Calculated properties

Crystal & System & Method & Remark & Result \\
\hline
(2×1)-reconstructed Si0.5Ge0.5(100) surface with each dimer atom terminated by one chlorine atom & etch step (*Ge)2GeCl2 → the surface without it + GeCl2(g) (GeCl2 leaving; once the site has reacted with 1 HCl), at the Ge that starts bonded to Cl at 2.17, Cl at 2.18, Ge at 2.45 and Ge at 2.46 Å, whose 2.45 Å bond breaks, whose 2.46 Å bond breaks, 1.22 nm² cell & transition-state theory on RPBE//r2SCAN+rVV10 & r2SCAN+rVV10 missed its lab check on barriers; includes the strain of a crowded layer; one random arrangement of the alloy; the products lie above the transition state; this method's largest rise lies between other states & common logarithm of the barrier-crossing rate coefficient in s⁻¹ at 25 °C 5.3; common logarithm of the barrier-crossing rate coefficient in s⁻¹ at 250 °C 9.3; common logarithm of the barrier-crossing rate coefficient in s⁻¹ at 600 °C 11.5 \\
Ru(10-10) with 1.1×10¹⁴ cm⁻² F adsorbed on the terrace & etch step *Ru + *F → RuF(g) (the Ru is an adatom, and takes F from the terrace), 0.92 nm^2 surface supercell & transition-state theory on RPBE//r2SCAN+rVV10 & not checked against measurements; its electronic state is in doubt; r2SCAN+rVV10's magnetism here may be an artefact; the products lie above the transition state; the saddle may be that of another motion & log10[k(25 °C)/s⁻¹] for crossing the barrier 10.5; log10[k(250 °C)/s⁻¹] for crossing the barrier 11.4; log10[k(600 °C)/s⁻¹] for crossing the barrier 11.9 \\
hydroxylated bixbyite In2O3(111) surface with a bridging OH density of 3.4 nm⁻² & reaction O-SnMe(NMe2)2* + H2O → O-SnMe(NMe2)(OH)* + HNMe2 (co-reactant's ligand exchange; following O-H* + SnMe(NMe2)3 → O-SnMe(NMe2)2* + HNMe2; the grafted Sn is bonded to one O of the surface), periodic surface cell, 1.78 nm² & transition-state theory on ωB97M-V//r2SCAN+rVV10 & r2SCAN+rVV10 missed its lab check on barriers; the barrier may be largely the molecule's release from another site & log₁₀ of the first-order rate constant for reaction from the adsorbed state, in s⁻¹, at 300 °C 7.1; log₁₀ of the first-order rate constant for reaction from the adsorbed state, in s⁻¹, at 400 °C 7.9 \\
α-cristobalite SiO2(101) with a single-silanol density of 4.9 nm⁻² & reaction O-As(NMe2)2* + H2O → O-As(NMe2)(OH)* + HNMe2 (co-reactant's ligand exchange; following O-H* + As(NMe2)3 → O-As(NMe2)2* + HNMe2; the grafted As is bonded to one O of the surface), slab area 1.63 nm² per cell & transition-state theory on rev-vdW-DF2//r2SCAN+rVV10 & r2SCAN+rVV10 missed its lab check on barriers & log10 of the first-order rate constant in s⁻¹ for barrier crossing from the adsorbed state at 300 °C 3.9; log10 of the first-order rate constant in s⁻¹ for barrier crossing from the adsorbed state at 400 °C 5.2 \\
otherwise chlorine-covered germanium (001)-(2×1) surface & reaction C2H4(g) → C2H4* (addition to dangling bonds; one C atom bonds to each site) at the two atoms of one dimer (bare Ge and bare Ge), periodic surface cell, 2.56 nm² & transition-state theory on HSE06-D3(BJ)//r2SCAN+rVV10 & r2SCAN+rVV10 missed its lab check on barriers & log₁₀ of the first-order rate constant for reaction from the adsorbed state, in s⁻¹, at 300 °C 9.4; log₁₀ of the first-order rate constant for reaction from the adsorbed state, in s⁻¹, at 400 °C 9.9; log₁₀ of the first-order rate constant for reaction from the adsorbed state, in s⁻¹, at 500 °C 10.2 \\
β-Si3N4(0001) with 6.0 NH2 and 6.0 NH per nm² & reaction N-SiH2(NEt2)* + N2H4 → N-SiH2(NHNH2)* + HNEt2 (co-reactant's ligand exchange; following N-H* + SiH2(NEt2)2 → N-SiH2(NEt2)* + HNEt2; the grafted Si is bonded to one NH of the surface), 1.50 nm² cell & transition-state theory on HSE06-D3(BJ)//r2SCAN+rVV10 with a ωB97M-V cluster correction & r2SCAN+rVV10 missed its lab check on barriers & log10 of the first-order rate constant in s⁻¹ for barrier crossing from the adsorbed state at 300 °C -1.0; log10 of the first-order rate constant in s⁻¹ for barrier crossing from the adsorbed state at 400 °C 0.9 \\
clean (10-10)-oriented InN surface & reaction GeH4(g) → GeH3* + H* (dissociative adsorption; GeH3 goes to the In atom and H to the N atom) at two bonded surface atoms (bare In and bare N), periodic surface cell, 1.61 nm² & transition-state theory on HSE06-D3(BJ)//r2SCAN+rVV10 & r2SCAN+rVV10 missed its lab check on barriers; the saddle may be that of another motion & base-10 logarithm of the rate constant (s⁻¹) at 400 °C, with an intermediate as the initial state 2.8; base-10 logarithm of the rate constant (s⁻¹) at 550 °C, with an intermediate as the initial state 4.6; base-10 logarithm of the rate constant (s⁻¹) at 700 °C, with an intermediate as the initial state 5.9 \\
pristine W(110) surface & reaction NH2* → NH* + H* (ligand's decomposition on a metal; following NH3 → NH2* + H), periodic surface cell, 1.13 nm² & transition-state theory on rev-vdW-DF2//r2SCAN+rVV10 & not checked against measurements & lg(k/s⁻¹) at 100 °C 7.6; lg(k/s⁻¹) at 200 °C 8.8; lg(k/s⁻¹) at 300 °C 9.6; lg(k/s⁻¹) at 400 °C 10.1 \\
amorphous Ta2O5 with an areal OH density of 4.7 groups/nm² & reaction O-AlMe(OiPr)* + H2O → O-Al(OH)(OiPr)* + CH4 (co-reactant's ligand exchange; following O-H* + AlMe2(OiPr) → O-AlMe(OiPr)* + CH4; the grafted Al is bonded to one O and one OH of the surface), periodic surface cell, 1.27 nm² & transition-state theory on r2SCAN+rVV10 & this method missed its lab check on barriers; one patch of a glass that a learned potential made & log₁₀ of the first-order rate constant for reaction from the adsorbed state, in s⁻¹, at 300 °C 5.4; log₁₀ of the first-order rate constant for reaction from the adsorbed state, in s⁻¹, at 400 °C 6.5 \\
amorphous InGaZnO4 with an areal OH density of 6.9 groups/nm² & reaction O-H* + O-SiH2I* → (O)2SiH2* + HI (later ligand exchange; following O-H* + SiH2I2 → O-SiH2I* + HI; the grafted Si is bonded to one O of the surface), periodic surface cell, 1.16 nm² & transition-state theory on ωB97M-V//r2SCAN+rVV10 & r2SCAN+rVV10 missed its lab check on barriers; one patch of a glass that a learned potential made; the forward barrier counts from a state in which a bond has already changed; the saddle may be that of another motion & base-10 logarithm of the rate constant (s⁻¹) at 100 °C, with an intermediate as the initial state 6.8; base-10 logarithm of the rate constant (s⁻¹) at 200 °C, with an intermediate as the initial state 8.1; base-10 logarithm of the rate constant (s⁻¹) at 300 °C, with an intermediate as the initial state 9.0; base-10 logarithm of the rate constant (s⁻¹) at 400 °C, with an intermediate as the initial state 9.6 \\
hydroxylated wurtzite ZnO(0001) surface with a bridging OH density of 5.6 nm⁻² & reaction O-H* + AlMe2(OiPr) → O-AlMe(OiPr)* + CH4 (first ligand exchange), periodic surface cell, 1.08 nm² & transition-state theory on RPBE//r2SCAN+rVV10 & r2SCAN+rVV10 missed its lab check on barriers; the polar slab has an unscreened field; this method's largest rise lies between other states & base-10 logarithm of the rate constant (s⁻¹) at 100 °C, with an intermediate as the initial state 0.1; base-10 logarithm of the rate constant (s⁻¹) at 200 °C, with an intermediate as the initial state 2.8; base-10 logarithm of the rate constant (s⁻¹) at 300 °C, with an intermediate as the initial state 4.5; base-10 logarithm of the rate constant (s⁻¹) at 400 °C, with an intermediate as the initial state 5.7 \\
(2×1)-reconstructed Si(100) surface with each dimer atom capped by a single F & etch step (*O)(*Si)(*SiF)SiF + HF(g) → (*O)(*Si)SiF2 + *SiHF (HF breaking the Si-Si dimer bond; O inserted in one of its back bonds), supercell cross-section 1.18 nm² & transition-state theory on rev-vdW-DF2//r2SCAN+rVV10 & r2SCAN+rVV10 missed its lab check on barriers & base-10 logarithm of the first-order rate constant in s⁻¹ for reaction of the adsorbed reactant at 25 °C -12.1; base-10 logarithm of the first-order rate constant in s⁻¹ for reaction of the adsorbed reactant at 250 °C -1.7; base-10 logarithm of the first-order rate constant in s⁻¹ for reaction of the adsorbed reactant at 600 °C 3.9 \\
hydroxylated HfO2 (monoclinic) (-111), 2.3 terminal + 2.3 bridging OH/nm^2 & reaction Fe(CO)5 → Fe(CO)4* + CO (neutral ligand's displacement), periodic surface cell, 1.31 nm² & transition-state theory on ωB97M-V//r2SCAN+rVV10 & not checked against measurements; its electronic state is in doubt & log₁₀ of the first-order rate constant for reaction from the adsorbed state, in s⁻¹, at 300 °C -0.1; log₁₀ of the first-order rate constant for reaction from the adsorbed state, in s⁻¹, at 400 °C 1.9 \\
pristine Ir(111) surface & reaction OMe* → H2C=O* + H* (ligand's decomposition on a metal; following MeOH → OMe* + H), periodic surface cell, 1.02 nm² & transition-state theory on rev-vdW-DF2//r2SCAN+rVV10 & - & lg(k/s⁻¹) at 100 °C 11.0; lg(k/s⁻¹) at 200 °C 11.3; lg(k/s⁻¹) at 300 °C 11.6; lg(k/s⁻¹) at 400 °C 11.8 \\
hydroxylated β-Ga2O3(010), with 5.8 terminal OH and 5.8 bridging OH per nm² & reaction O-InMe(dmp)* + H2O → O-In(OH)(dmp)* + CH4 (co-reactant's ligand exchange; following O-H* + InMe2(dmp) → O-InMe(dmp)* + CH4; the grafted In is bonded to two OH of the surface; dmp = 3-dimethylaminopropyl), 1.37 nm² cell & transition-state theory on r2SCAN+rVV10 & this method missed its lab check on barriers; a higher saddle may lie on the way; the barrier may be largely the molecule's release from another site & log₁₀ of the first-order rate constant for reaction from the adsorbed state, in s⁻¹, at 400 °C 2.8 \\
hydroxylated monoclinic ZrO2(-111), with 2.3 terminal OH, 2.3 bridging OH and 2.3 H2O per nm² & reaction O-H* + AlCl3 → O-AlCl2* + HCl (first ligand exchange), slab area 1.33 nm² per cell & transition-state theory on RPBE//r2SCAN+rVV10 & r2SCAN+rVV10 missed its lab check on barriers; a higher saddle may lie on the way; other bonds change too & log10 of the first-order rate constant in s⁻¹ for barrier crossing from the adsorbed state at 100 °C -0.6; log10 of the first-order rate constant in s⁻¹ for barrier crossing from the adsorbed state at 200 °C 2.2; log10 of the first-order rate constant in s⁻¹ for barrier crossing from the adsorbed state at 300 °C 4.0; log10 of the first-order rate constant in s⁻¹ for barrier crossing from the adsorbed state at 400 °C 5.3 \\
5-coordinated surface site of GaF3 (01-12) & ligand transfer F* + BBr3 → Br* + BFBr2, which hands Br to a top Ga atom (originally bonded to 5 F), 2.01 nm^2 surface supercell & transition-state theory on rev-vdW-DF2//r2SCAN+rVV10 & r2SCAN+rVV10 missed its lab check on barriers; a lower path may exist; the products lie above the transition state; the saddle may be that of another motion & log10 of the first-order rate constant in s⁻¹ for reaction of the adsorbed reactant at 150 °C 11.5; log10 of the first-order rate constant in s⁻¹ for reaction of the adsorbed reactant at 250 °C 11.8; log10 of the first-order rate constant in s⁻¹ for reaction of the adsorbed reactant at 350 °C 12.0 \\
AlN(10-10) with every surface Al capped by one NH2 and every surface N by one H & reaction N-AlEt2* + NH2 → N-AlEt(CH2CH2)* + NH3 (hydrogen abstraction by a radical; following N-H* + AlEt3 → N-AlEt2* + C2H6; the grafted Al is bonded to one N and one NH2 of the surface), slab area 0.93 nm² per cell & transition-state theory on HSE06-D3(BJ)//r2SCAN+rVV10 & not checked against measurements & log10 of the first-order rate constant in s⁻¹ for barrier crossing from the adsorbed state at 300 °C 10.8; log10 of the first-order rate constant in s⁻¹ for barrier crossing from the adsorbed state at 400 °C 11.2 \\
β2(2×4) InAs (001) slab with an otherwise bare surface & reaction CH3* + H* → CH4(g) (recombinative desorption) at a threefold atom at the trench's edge and the dimer atom that it bears (In-CH3 and As-H), periodic surface cell, 2.96 nm² & transition-state theory on RPBE//r2SCAN+rVV10 & r2SCAN+rVV10 missed its lab check on barriers; a higher saddle may lie on the way & lg(k/s⁻¹) at 400 °C 1.9; lg(k/s⁻¹) at 550 °C 3.9; lg(k/s⁻¹) at 700 °C 5.4 \\
otherwise chlorine-covered germanium (001)-(2×1) surface & reaction Br* + H* → HBr(g) (recombinative desorption) at the two atoms of one dimer (Ge-Br and Sn-H), periodic surface cell, 2.56 nm² & transition-state theory on rev-vdW-DF2//r2SCAN+rVV10 & r2SCAN+rVV10 missed its lab check on barriers; the products lie above the transition state & lg(k/s⁻¹) at 300 °C 4.5; lg(k/s⁻¹) at 400 °C 5.8; lg(k/s⁻¹) at 500 °C 6.8 \\
otherwise H-covered diamond(110) & reaction PH2* → PH* + H* (decomposition of an adsorbed fragment; the group's H moves to a surface C atom that is bonded to its site) at two bonded surface atoms (C-PH2 and bare C), 1.07 nm² cell & transition-state theory on HSE06-D3(BJ)//r2SCAN+rVV10 with a CCSD(T) cluster correction & r2SCAN+rVV10 missed its lab check on barriers & log₁₀[k(700 °C)/s⁻¹] for the barrier-crossing step 9.1; log₁₀[k(900 °C)/s⁻¹] for the barrier-crossing step 9.8; log₁₀[k(1100 °C)/s⁻¹] for the barrier-crossing step 10.3 \\
bare cubic TaN(100), distorted & reaction MoO2Cl2 → MoO2Cl* + Cl* (dissociative adsorption), 1.54 nm² cell & transition-state theory on RPBE//r2SCAN+rVV10 & r2SCAN+rVV10 missed its lab check on barriers; its electronic state is in doubt; other bonds change too; the ideal slab's distortion is peculiar to this cell; the saddle may be that of another motion & log₁₀ of the first-order rate constant for reaction from the adsorbed state, in s⁻¹, at 100 °C -1.0; log₁₀ of the first-order rate constant for reaction from the adsorbed state, in s⁻¹, at 200 °C 1.9; log₁₀ of the first-order rate constant for reaction from the adsorbed state, in s⁻¹, at 300 °C 3.8; log₁₀ of the first-order rate constant for reaction from the adsorbed state, in s⁻¹, at 400 °C 5.1 \\